First-principles data

An ultrathin sheet of molybdic anhydride (MoO3) was studied in DFT (PBE), where its computed band gap equals 1.9 eV.
In the lab, HfO2 (phase not stated) shows a band gap of 6.0 eV (gate dielectric). t-hafnium(IV) oxide ((001) in-plane biaxial strain of +3%) was studied in HSE06@PBE, where its computed band gap equals 6.0 eV.
Measurements on CdAs2 (I4122) find a band gap of 1.0 eV (298 K). cadmium diarsenide (CdAs2) in Pna21, No. 33 was studied in DFT (PBE), where its computed band gap equals 0.8 eV.
In the lab, YScO3 (phase not stated) shows a band gap of 5.8 eV (film, co-sputtered on Ge). Within DFT (PBE), yttrium orthoscandate (YScO3) in R3c, No. 161 (using the YLuO3 cell parameters) is found to have a computed band gap of 4.4 eV.
ordered AlIn0.5Ga0.5O3 in P-6m2, No. 187 was studied in hybrid DFT (HSE06), where its computed band gap equals 3.3 eV.
Within DFT (PBEsol), CsScNb2O7 in P4/mmm, No. 123 is found to have a computed band gap of 1.0 eV.
Within PBE0@PBE, ordered Sn0.5Ge0.5Se0.25S0.5Te0.25 in Pm, No. 6 (under uniaxial strain of -1.6% in the [001] direction) (remark: doubtful: the k-points may have missed a band edge, or a crossing of bands) is found to have a computed band gap of 1.3 eV.
LiVF3 in R-3, No. 148 was studied in MS2, where its computed band gap equals 2.9 eV.